Computed values

Pr<sub>2</sub>GeAs (Cmcm) (face: (0 1 0)) was studied in r2SCAN, where its (010) surface energy (lowest-energy termination) equals 0.76 J m⁻² and its Φ_(010) (most stable termination) equals 3.48 eV.
Within r2SCAN, CaCuSi<sub>2</sub> (Cmcm) (face: (0 1 0)) is found to have a (010) surface energy (lowest-energy termination) of 0.97 J m⁻² and a Φ_(010) (most stable termination) of 1.89 eV.